Pd8In [I4/mmm] / hybrid DFT (HSE06) / volume per atom: 15.4 Å³/atom
Mg₄HgCdS₄Se₂ [Pm] / WC / volume per atom: 24.9 Å³/atom
HgAg₂GeS₃Te [Cm] / PET-OMat-S+D3(BJ) (machine-learned potential) / volume per atom: 24.4 Å³/atom
Mg4PdAl [I422] / EAM (force field) / volume per atom: 20.6 Å³/atom